Computed values

1. cubic Ir(100)/B1 MgO(100) stack: r²SCAN+rVV10 with HSE06 band edges (remark: this method failed a lab check: a barrier's change between two metals on one substrate) n-type barrier height 3.97 eV, p-type barrier height 2.72 eV
2. ML MoS2/TaC(100): r²SCAN+rVV10 with HSE06 band edges (remark: this method failed a lab check: a barrier's change between two contacts, against spectra) n-type barrier height 0.215 eV, p-type barrier height 1.86 eV
3. Pm-3m YPd3(100) on P-42m AgIn5Se8(001): r²SCAN+rVV10 with HSE06 band edges (remark: this method failed a lab check: a barrier's change between two metals on one substrate) n-type barrier height 0.542 eV, p-type barrier height 0.639 eV
4. bcc Cr(111)/cubic Cs2PbCl6(111) stack: r²SCAN+rVV10 with HSE06 band edges (remark: this method failed a lab check: a barrier's change between two metals on one substrate) n-type barrier height -0.488 eV, p-type barrier height 2.91 eV